DFT results

HSE06 ΔSCF on r2SCAN+rVV10 geometries run on (2×2) adatom and rest-atom reconstruction of bare Si(111), Cl atom (bonded to Hf, and to Si of the surface) of intact adsorbed HfCl4, coverage 0.65 × 10¹⁴ cm⁻² (remark: its lab check passed, but had no case like this; the real surface's full reconstruction is left out; partly dissociated, with a bond stretched by over 18%; at best metastable, as a reacted form is lower) finished: Cl 2p3/2 binding energy (referenced to the vacuum level of the adsorbate-free surface, calibrated to one measured line) = 204.12 eV